DFT results

r2SCAN+rVV10 gives bis(ethylcyclopentadienyl)ruthenium adsorbed on a full inhibitor layer of aniline (bound by aniline + OH* → C6H6N* + H2O; 2.3 per nm²) on hydroxylated monoclinic ZrO2(-111), with 4.5 bridging OH per nm² (1.33 nm² cell) a shortest distance from the molecule's H to the surface's Zr of 3.32 Å, a vertical distance of the precursor's Ru above the undisturbed layer's highest heavy atom of 1.5 Å and a Bader net charge of the adsorbate of 0.00 e.